Computed values

We ran learned potential, on a structure that it relaxed and DFT didn't on a (0001) slab of manganese disilicide (MnSi2) [P6_222] (slab: large) and found that its E_ads of COOH (MLIP energy and geometry, no DFT relaxation) is -0.76 eV, its E_ads of HCOO (MLIP energy and geometry, no DFT relaxation) is -1.65 eV and its adsorption energy of COOH relative to that of HCOO from a machine-learned interatomic potential (geometry optimized with the potential, not with DFT) is 0.89 eV. We ran learned potential, on a structure that it relaxed and DFT didn't on the (010) surface of Co5Ga2C [Cmmm] (slab: large) and found that its E_ads of COOH (MLIP energy and geometry, no DFT relaxation) is -0.70 eV, its E_ads of HCOO (MLIP energy and geometry, no DFT relaxation) is -0.88 eV and its adsorption energy of COOH relative to that of HCOO from a machine-learned interatomic potential (geometry optimized with the potential, not with DFT) is 0.18 eV.